Crystal & Case & Method & Remark & Pseudocubic short-axis length [Å] & Second-longest pseudocubic lattice parameter [Å] & Longest pseudocubic axis [Å] \\
\hline
Sn-doped m-HfO2 (P21/c), 6.25 cat% Sn & in-plane cell vectors of the polar phase's (111) plane scaled by +2% biaxial strain, own orientation of lowest energy, one special quasi-random Hf30Sn2O64 cell & DFT-r2SCAN & not checked against measurements & 4.950 & 5.124 & 5.304 \\